First-principles data

## AgTaO₃ (Pm3̄m), in the KTaO₃ lattice
GGA-PBEsol results
calculated band-gap energy: 1.57 eV

## MgCd2HgTe4 (Pm), -2.25% uniaxial strain along [010]
GGA-PBEsol results
calculated band-gap energy: 0.53 eV